Calculated properties

We ran HSE on Cl substituting for O (ClO) in CaSr2O3 (#164) (site 2d at 1/3 2/3 0.85) and found that its charge-state transition level (+/0) referenced to the VBM is 4.84 eV and its charge-state transition level (+/0) under the CBM is 0.03 eV.
When the (100) orthorhombic perovskite CrLaO3 surface (top layer 2 O, then La) is calculated with r2SCAN+U, the height of occupied surface states above the valence-band maximum (VBM) is 0.20 eV, the unoccupied surface-state depth (Ec − Ess) is 0.59 eV and the isotropic surface stress f (tensile positive) is 0.7 N/m.
When the (100) NiLaSb surface (#216) (top layer half a layer of Ni, then LaSb, from the bulk band edges) is calculated with r²SCAN, the conduction band minimum below the vacuum level is 3.07 eV.
We ran r2SCAN with HSE06 band edges on a Sn-on-Sr antisite defect (SnSr) in tetragonal perovskite SnSrO3 (remark: further charges may be stable) and found that its charge-state transition level (2+/0) referenced to the VBM is 2.22 eV and its charge-state transition level (2+/0) under the CBM is 1.26 eV.
We ran HSE on the (102) GaBe2CuS4 surface (#121) (top layer 2 S, then CuBe2GaS2, from the bulk band edges) and found that its ionization energy is 6.27 eV.
When interstitial H in Ba4Ti3O10 (Fmm2) is calculated with DD-RSH-CAM, the charge-state transition level (+/-) referenced to the VBM is 3.97 eV and the charge-state transition level (+/-) under the CBM is 1.00 eV.
We ran r²SCAN on the (101) PtMoTa6 surface (#139) (top layer Pt, then Ta) and found that its workfunction is 4.60 eV.
When Zn substituting for Ti (ZnTi) in rutile (TiO2) is calculated with DD-RSH-CAM, the charge-state transition level (-/2-) referenced to the VBM is 1.04 eV and the charge-state transition level (-/2-) under the CBM is 3.03 eV.
When a disordered solid solution of BaZr0.5Si0.5(PO4)2 (#12) is calculated with r²SCAN, the avg. NN spacing (Zr–O) is 2.07 Å and the avg. NN spacing (Si–O) is 1.78 Å.
We ran r²SCAN on the (110) Hf5Si4 surface (#92) (top layer Hf5Si4, then 2 Si) and found that its surface energy is 1.97 J m-2.
When the (101) chalcopyrite GaAgS2 surface (top layer Ag, then S, from the bulk band edges) is calculated with r²SCAN, the ionization energy is 5.76 eV.
When a random alloy of Cu2SiSe1.875S1.125 (Cc) is calculated with HSE, the energy gap to the conduction band edge at the zone-boundary point k = (0, 1, 0) is 2.00 eV, the conduction band edge near k = (0.6, 0, −0.59) relative to the VBM is 2.14 eV and the energy gap to the conduction band edge at the zone-boundary point k = (0.5, 0.5, −0.5) is 2.23 eV.